[PBEsol on r2SCAN geometries] Ru (space group P63/mmc), Pb on Ru's site at the I1 stacking fault on (0001) (remark: not checked against measurements; the reference site may not be converged): segregation energy at the site closest to the fault plane (negative = bound) = -0.662 eV
[PBEsol on r2SCAN geometries] silicon carbide (SiC) (space group F-43m), substitutional O on the Si site at the (111) extrinsic stacking fault, q = 0 (remark: not checked against measurements): segregation energy at the site closest to the fault plane (negative = bound) = 0.027 eV, ΔE_seg (most favorable site near the fault, negative = segregation favored) = 0.009 eV
[RPBE on r2SCAN geometries] copper (Cu) (space group Fm-3m), Re substituting for Cu at an intrinsic stacking fault (ISF) on (111) (remark: not checked against measurements): segregation energy at the site closest to the fault plane (negative = bound) = 0.064 eV, ΔE_seg (most favorable site near the fault, negative = segregation favored) = -0.012 eV
[r2SCAN+rVV10 on rescaled rev-vdW-DF2 geometries] CoSi(100) slab with one Hf atom substituted at the Co site 0.9 Å below its Co/Si-terminated surface (remark: the same calculation in rev-vdW-DF2 missed its lab check on pure metals; the slab may have a lower magnetic state): energy of segregation from the corresponding site 4.3 Å deep to this site (negative if favorable) = -3.01 eV